Simulation summary

With HISS, we obtain for a lithium substitutional on aluminum in 2H-AlN (N↑ − N↓ equivalent to 3 μB at q = +1 and 2 μB at q = 0, higher-lying local minimum at q = 0) (remark: the spin is unsure; such values missed their lab check) a Franck–Condon energy E_FC in final charge state +1, from the ground-state geometry of initial charge state 0 of 0.93 eV, a S_HR in charge state +1, from the geometry of charge state 0 of 14, a ħω_eff, charge state q = +1, along the +1/0 configuration coordinate of 58 meV, a Franck–Condon energy E_FC in final charge state 0, from the ground-state geometry of initial charge state +1 of 0.99 eV, a S_HR in charge state 0, from the geometry of charge state +1 of 14 and a ħω_eff, charge state q = 0, along the +1/0 configuration coordinate of 64 meV.
Calculations on the reaction Ru(dmbd)(CO)3* → Ru(CH3C(CH2)C(CH2)CH2)(CO)3* + H* on Al-terminated RuAl(100) precovered with 4.3 C2H5 per nm² (1.61 nm² cell, dmbd: 2,3-dimethylbutadiene) with harmonic transition-state theory on RPBE//rev-vdW-DF2 (remark: may be too fast, as any rise to the separated fragments isn't counted; the reactant is unbound in this method, so this means little) yield a decadic logarithm of the forward rate coefficient in s⁻¹ at 200 °C of -27.5, a decadic logarithm of the forward rate coefficient in s⁻¹ at 300 °C of -20.9 and a decadic logarithm of the forward rate coefficient in s⁻¹ at 400 °C of -16.2.
Calculations on a Ga atom (bonded to 4 O; 3.54 Å from the defect) at an O vacancy (charge +2; the missing O was bonded to 2 In and 1 Ga; nearest metals Ga at 2.3 Å, In at 2.5 Å, In at 2.5 Å, Ga at 2.6 Å and In at 2.9 Å) in amorphous In-Ga oxide (In:Ga = 3:1) with HSE06 on r2SCAN geometries (remark: such values missed their lab check; a learned potential made the glass) yield a quadrupole interaction constant C_Q of the ⁷¹Ga nucleus of 12.5 MHz.
With harmonic transition-state theory on RPBE//rev-vdW-DF2, we obtain for the loss of one F atom from adsorbed SiFN(CH3)2 to the Co/Si-terminated CoSi2(110) surface, leaving SiN(CH3)2* and F* a log10(k_rev/s⁻¹) at 300 °C, per site at unit coverages of 4.6.